Simulation summary

formula  symmetry  theory  remark  E_onset (direct absorption, α = 1/μm) [eV]  calculated absorption onset relative to the band gap [eV]  E_onset (direct absorption, α = 10/μm) [eV]  α_dir(589 nm) [per μm]  photovoltaic efficiency limit of a 0.5 μm film from direct optical transitions [%]
monoclinic C5H5ClN2  P2_1/c  r2SCAN+rVV10 shifted to the HSE06 gap  -  4.06  0.18  4.13  0.00  0.0
trigonal CaBeO2  P3_121  r2SCAN shifted to the HSE06 gap  -  7.10  0.22  7.38  0.00  0.0
monoclinic HoMnTeO6  C2/c  r2SCAN+U shifted to the HSE06 gap  4f levels left out  3.20  0.02  4.63  0.00  1.0
rhombohedral PaSnCl6  R-3  r2SCAN+rVV10 shifted to the HSE06 gap  -  4.35  1.25  5.15  0.00  0.6
monoclinic Y4Al2O9  P2_1/c  r2SCAN shifted to the HSE06 gap  -  6.17  0.13  6.86  0.00  0.0
orthorhombic K3EuGe3O8(OH)2  Pnma  r2SCAN shifted to the HSE06 gap  -  4.25  0.12  4.30  0.00  0.0
tetragonal BaAu2F8  I-4  r2SCAN shifted to the HSE06 gap  -  4.87  0.07  6.54  0.00  0.0
monoclinic C10H10ClNO  P2_1  r2SCAN+rVV10 shifted to the HSE06 gap  -  2.97  0.09  3.12  0.00  4.1
tetragonal Dy4Si2O7S3  I4_1/amd  r2SCAN shifted to the HSE06 gap  4f levels left out  3.96  0.34  4.44  0.00  0.1
orthorhombic Cs2PdClF3  Amm2  r2SCAN shifted to the HSE06 gap  -  4.32  0.42  5.84  0.00  0.0
rhombohedral La3SnO6  R-3  r2SCAN shifted to the HSE06 gap  -  3.42  0.12  3.42  0.00  0.7
monoclinic RbNaV2O6  C2/c  r2SCAN shifted to the HSE06 gap  -  4.87  0.01  4.96  0.00  0.0